First-principles data

crystal  case  theory  remark  Zr Bader charge [e]  Σq_Bader over the ligands [e]  distance the Zr atom is displaced outwards [Å]  shortest surface bond of the Zr atom [Å]  remaining surface coordination of the Zr atom, ligands excluded
fluorinated monoclinic ZrO2(-111) surface at a F coverage of 18.0 nm⁻²  top Zr atom (originally bonded to 6 F; already out on the surface, 6.4 Å from its lattice site) carrying 1 DME (DME = 1,2-dimethoxyethane), on a reconstructed surface, cell area 1.33 nm²  r2SCAN+rVV10  includes a rearrangement of the surface; the surface has many rebuilt forms, and lower ones may exist; the surface is metastable, as it has a lower form  2.83  0.21  -0.60  2.05  4